Formula; Case; Functional; Remark; Result
freestanding (112)-oriented tetragonal Hf0.5Zr0.5O2 (P42/nmc) thin film with a thickness of 8 cation layers; 3.6 x 3.6 x 5.2 Å reference cell for hkl, interleaved Hf and Zr planes, top and bottom surfaces each with 2 H2O adsorbed per 37 Å² cell; one-shot HSE06 on r²SCAN+rVV10 orbitals and geometries; "not checked against measurements; it may have no barrier to the lower form; sensitive to the arrangement of H; only metastable; the k-mesh can miss a band edge"; bulk-referenced electron affinity (average of the two surfaces) 1.80 eV
a free-standing (100) film of 6 cation layers cut from antipolar orthorhombic (Pbca) HfO2; indexed on a 10.0 × 5.2 × 5.0 Å cell, at -1.5% biaxial strain, bare; HSE06 on r²SCAN+rVV10 geometries; "not checked against measurements; the k-mesh can miss a band edge"; "E_vac − E_CBM(bulk) at the surface with the higher vacuum level 2.85 eV; electron affinity from the bulk CBM at the surface with the lower vacuum level 2.50 eV"
freestanding (001)-oriented tetragonal ZrO2 (P42/nmc) thin film with a thickness of 6 cation layers; indexed with a = 3.6 Å, b = 3.6 Å, c = 5.2 Å, O adatoms in a peroxo configuration, 1 per 26 Å² cell on each face; one-shot HSE06 on r²SCAN+rVV10 orbitals and geometries; "not checked against measurements; the k-mesh can miss a band edge"; bulk-referenced electron affinity (average of the two surfaces) 3.12 eV